Simulation summary

InGaO3 II ((0001) in-plane biaxial strain of +2%) was studied in DFT-LDA, where its direction-averaged hole mass m_h (harmonic mean) equals 1.506 m_0.